{"formula": "gas-phase reaction SnI4 + NH3 → SnI3(NH2) + HI", "xc": "transition-state theory on ωB97M-V", "remark": "not checked against measurements; the saddle lies below the separated products; the barrier from the reactants' complex may be much higher", "log10 of the rate per molecule in s⁻¹ at a co-reactant partial pressure of 100 Pa and 200 °C": -6.3, "log10 of the rate per molecule in s⁻¹ at a co-reactant partial pressure of 100 Pa and 300 °C": -4.6, "log10 of the rate per molecule in s⁻¹ at a co-reactant partial pressure of 100 Pa and 400 °C": -3.4}
{"formula": "Si3N4/Al0.25Ga0.75N structure with polar interfaces", "case": "Si atom (bonded to 4 N at 1.71 to 1.78 Å; 5.9 Å from the defect's centre; 5.0 Å into the amorphous Si3N4 from the interface at the N face (000-1) of Al0.25Ga0.75N) at interstitial H (charge +1; 1.5 Å into the amorphous Si3N4 from the interface at the metal face (0001) of Al0.25Ga0.75N) in a stack", "xc": "HSE06", "remark": "one small model of the interface", "Si IAO charge (ground state) [e]": 1.49}
{"formula": "methylated amorphous SiO2 as a model for SiOCH, with 2.8 Si–CH3 nm⁻² and 1.4 OH nm⁻²", "case": "reaction O-H* + HBpin → O-B(pin)* + H2 (HBpin = pinacolborane), 1.45 nm² surface unit cell, gas-phase pressure of 10 Pa", "xc": "transition-state theory on ωB97M-V//r²SCAN+rVV10", "remark": "r2SCAN+rVV10 missed its lab check on sticking probabilities; one patch of a glass that a learned potential made; the slab may have a lower form", "log10 of the net rate per site in s⁻¹ at 150 °C, ignoring competing reactions": -12.6, "log10 of the net rate per site in s⁻¹ at 250 °C, ignoring competing reactions": -10.4, "log10 of the net rate per site in s⁻¹ at 350 °C, ignoring competing reactions": -8.8, "log10 of the net rate per site in s⁻¹ at 450 °C, ignoring competing reactions": -7.7}
{"formula": "isolated neutral In–Sb diatomic system", "case": "energetically lowest electronic state obtained", "xc": "scalar-relativistic r²SCAN", "energy of the HOMO with the atoms 2.4 Å apart [eV]": -4.86, "energy of the HOMO with the atoms 2.6 Å apart [eV]": -4.61}
{"formula": "aqueous cleavage of the Si-C bond of Si(OH)3-C≡CH (a cluster model of a low-k film, as made or after a plasma) by F⁻", "case": "3 added explicit waters, c(etchant) = 1 mol/L, associative path instead of the lowest path located", "xc": "ωB97M-V/SMD//B3LYP-D4", "remark": "this method missed its lab check", "Gibbs free energy barrier at 25 °C (largest rise from the reactants or any preceding minimum) [kJ mol⁻¹]": 52.7}
{"formula": "alpha-aluminum(III) oxide", "sg": "R-3c", "case": "interstitial H atom paired with the O self-interstitial, charge -1, C1 symmetry, local vibrational mode: the highest of 5, mainly a stretch of O-H", "xc": "HSE06 at r²SCAN's lattice", "remark": "rough, as the stretch pulls hard on its neighbours", "ω_harm (80-site cell, 1 k-point) [cm⁻¹]": 3019}
{"formula": "bare W(110)", "case": "reaction Mo(CO)6 → Mo(CO)5* + CO* at a full inhibitor layer of ethanethiol (bound by EtSH → C2H5S* + ½ H2; 6.1 per nm²), 1.48 nm² cell", "xc": "optB88-vdW//r²SCAN+rVV10", "remark": "not checked against measurements; the inhibitors move aside, over an unknown barrier", "saddle-point energy relative to the isolated reactants [eV]": 2.25, "ETS − EIS, with the adsorbed state as initial state (IS) [eV]": 2.70, "ΔETS = ETS(with inhibitor) − ETS(without inhibitor), best site on each surface [eV]": 6.75, "ΔE, separated reactants → adsorbed products [eV]": 0.16}
{"formula": "CH3CH2OH* dissociation to CH3CHOH* + H* on CH2CHCHCH2/Mo(110) with 1.8 CH2CHCHCH2 species/nm²", "case": "lateral cell area: 1.12 nm²", "xc": "harmonic transition-state theory on r²SCAN+rVV10//rev-vdW-DF2", "remark": "the same calculation in rev-vdW-DF2 missed its lab check on clean surfaces' barriers; any barrier to entering the layer is left out", "log10 of the reactive sticking coefficient at 300 °C, neglecting site blocking by the layer": -0.9}
{"formula": "OH-terminated amorphous HfO2 (6.7 OH nm⁻²)", "case": "bis(cyclopentadienyl)dimethylhafnium adsorbed on a full inhibitor layer of butanethiol (bound by BuSH + OH* → C4H9S* + H2O; 3.3 per nm²), 1.19 nm² surface unit cell, gas-phase pressure of 10 Pa", "xc": "transition-state theory on r²SCAN+rVV10", "remark": "not checked against measurements; one patch of a glass that a learned potential made; with estimated vibrations", "log10 of the equilibrium fractional coverage by the intact molecule at 250 °C, ignoring reactions": -7.9}
{"formula": "a-Ga-Zn-O (cation ratio Ga:Zn = 5:1)", "case": "Ga atom (bonded to 4 O; 3.81 Å from the defect) at interstitial H (charge -1; as a hydroxyl; nearest metals Ga at 2.3 Å, Zn at 2.8 Å, Ga at 3.0 Å, Ga at 3.1 Å and Ga at 3.1 Å)", "xc": "LAK on r²SCAN geometries", "remark": "such values missed their lab check; a learned potential made the glass; metals trap two of the electrons, and in HSE06 such forms are almost never as stable as charge +1", "C_Q (e²qQ/h) of ⁷¹Ga [MHz]": 12.2}
{"formula": "reaction HCl* → Cl* + H* on Si-terminated C54-TiSi2(111) precovered with 10.3 Cl per nm²", "case": "lateral cell area: 1.36 nm²", "xc": "optB88-vdW//rev-vdW-DF2", "remark": "not checked against measurements; the surface itself rearranges; the layer rearranges into a lower form than its reference; an adsorbed state may be short-lived; the layer has a lower arrangement that the search missed; may include a further rebuilding of the surface", "ΔEr (each adsorbed species calculated separately) [eV]": -0.65}
{"formula": "wurtzite Zn0.67Mg0.33O with Y on 4.17% of the cation sites and compensating vacancies on 2.08% of the cation sites", "case": "stress-free, one quasi-random Zn29Mg16Y2O48 cell, uniform polarization reversal through the layered hexagonal structure", "xc": "HSE06 on r²SCAN+rVV10 geometries", "computed energy band gap (at the transition state) [eV]": 3.33}
{"formula": "an adatom of Al on free-standing monolayer 1T-SnSe2", "xc": "HSE06", "remark": "depends on the cell's size; not checked against measurements", "defect formation energy in the neutral charge state, with the Al chemical potential set by fcc Al [eV]": -0.51}
{"formula": "elemental ruthenium", "sg": "P6_3/mmc", "case": "freestanding 0.7-nm-thick (10-10)-oriented thin film, 6-layer slab, Ru-terminated on both sides with an as-cut outer interlayer spacing of 0.78 Å, ordered F adlayer on the top surface at 8.7 atoms/nm²", "xc": "PBEsol on rescaled r²SCAN geometries", "remark": "not checked against measurements", "E_ads per F atom (vs. ½ F2, negative = exothermic, ZPE excluded) [eV]": -3.02}
{"formula": "amorphous mixed oxide of indium, gallium and zinc in the atomic proportions 3:1:1", "case": "In atom (bonded to 5 O; 2.63 Å from the defect) at interstitial H (charge +1; as a hydroxyl; nearest metals Ga at 2.6 Å, In at 2.6 Å, In at 2.6 Å, In at 3.0 Å and Zn at 3.2 Å)", "xc": "r²SCAN", "remark": "such values missed their lab check, which had only other elements; a learned potential made the glass", "C_Q(¹¹⁵In) [MHz]": 244, "electric-field-gradient (EFG) asymmetry η": 0.54}
{"formula": "amorphous In-Ga-Zn oxide (In:Ga:Zn = 2:1:2)", "case": "O atom (bonded to 1 In, 1 Ga and 1 Zn; to 1 In, 1 Ga and 2 Zn without the defect; 3.17 Å from the defect) at an O vacancy holding one H (charge +1; as H on metal; the missing O was bonded to 3 In and 1 Zn; nearest metals Zn at 1.8 Å, In at 2.2 Å, In at 2.4 Å, In at 2.6 Å and In at 3.2 Å)", "xc": "LAK on r²SCAN geometries", "remark": "such values missed their lab check; a learned potential made the glass", "nuclear quadrupole coupling constant C_Q of ¹⁷O [MHz]": -3.43}
{"formula": "indium gallium zinc oxide", "sg": "P2/m", "case": "Zn-on-Ga antisite, ordered Ga/Zn rows, net charge +1, S = 1 spin state, roughly Cs-symmetric", "xc": "r²SCAN on HSE06 geometries", "remark": "a mean over unlike nuclei or directions", "integrated spin density summed over all Ga sites [electrons]": -0.03, "integrated spin density summed over all In sites [electrons]": -0.02, "integrated spin density summed over all O sites [electrons]": 1.84, "integrated spin density summed over all Zn sites [electrons]": 0.21}
{"formula": "HfSiO4", "sg": "I41/amd", "case": "Al on Si's site next to interstitial H, charge 0, C1 symmetry", "xc": "PBEsol at r²SCAN's lattice", "H-O bond distance at the defect site [Å]": 1.007, "H···O distance from the defect H atom to the nearest acceptor it points toward [Å]": 1.866}
{"formula": "elemental rhodium", "sg": "Fm-3m", "case": "(111) face", "xc": "rev-vdW-DF2", "remark": "not checked against measurements", "work function [eV]": 5.42, "lab value": "work function 5.2 eV (single crystal, (111) face)"}
{"formula": "orthorhombic (Pca2_1) Hf0.5Zr0.5O2(001) ferroelectric capacitor with Mo(110) electrodes at zero bias", "case": "thickness 6 cation planes, chemically ordered alloy, bcc-Mo strained in plane to the ferroelectric, atomically sharp interfaces, monodomain, polarization with respect to the cubic fluorite phase", "xc": "r²SCAN+rVV10", "remark": "not checked against measurements; the film is so thin that its interfaces distort its middle", "polarization along the film normal for the mid-film structure at zero electric field, with respect to cubic fluorite [μC cm⁻²]": 52.6, "electric displacement at the centre of the film [μC cm⁻²]": 52.0, "through-thickness strain in the middle of the film relative to bulk strained to the same in-plane lattice [%]": -0.1}
{"formula": "pristine (111) facet of Cu", "case": "ordered monolayer of the phosphonic acid C12H27O3P (R-PO(OH)2 → RPO3H* + ½ H2, R = dodecyl), 1-molecule cell, 3.64 molecules/nm²", "xc": "rev-vdW-DF2", "remark": "this kind of calculation missed its lab check", "film thickness from the topmost atom of the uncoated substrate to the topmost atom of the monolayer, ignoring hydrogen [Å]": 12.6}
{"formula": "bromellite (beryllium monoxide)", "case": "B at the Be position, charge state -1, off-center B, free-carrier scattering neglected, defect concentration 1×10²⁰ cm⁻³, directionally averaged", "xc": "r²SCAN + T-matrix and Boltzmann transport", "remark": "this method missed its lab check on dopants that give free carriers; the defect's scattering is probably a little low", "κph at T = 200 K [W/(m·K)]": 174, "κph at T = 400 K [W/(m·K)]": 113, "κph at T = 600 K [W/(m·K)]": 84.0}
{"formula": "(-111)-oriented monoclinic ZrO2 with a hydroxylated surface holding 2.3 terminal OH, 2.3 bridged OH and 2.3 H2O per square nanometre", "case": "surface O atom (bonded to H and Zr; accepting 2 H bonds from O; 0.3 Å below the surface's top heavy atom; one of 3 alike)", "xc": "r²SCAN on r²SCAN+rVV10 geometries", "atoms-in-molecules (AIM) charge on O in the ground state [e]": -1.30, "Bader charge on core-ionised O, counting the hole's positive charge [e]": -0.79}
{"formula": "the gas-phase reaction Ti(CH3)2Cp2 → Ti(CH2)Cp2 + CH4", "xc": "transition-state theory on CCSD(T)//PBE0-D3(BJ) with Lindemann falloff", "remark": "the same calculation in ωB97M-V missed its lab check on main-group rates", "log10(k/s⁻¹) at 300 °C and 100 Pa N2": 1.8}